{"formula": "vanadium(II) fluoride", "sg": "Pbcn, no. 60", "xc": "r²SCAN+U+rVV10", "ΔHf [eV/atom]": -3.0}
{"formula": "Mg3Fe2H14", "sg": "P-4, no. 81", "xc": "r2SCAN meta-GGA", "V/N [A^3/atom]": 7}